Simulation summary

Task: estimate the r2SCAN result for Ce2Hf2O5S2 (space group I4/mmm).
Answer: magnetisation 0.12 T

Q: What does r2SCAN+U give for CuV5O12 (space group C2)?
A: The magnetisation is 0.098 T.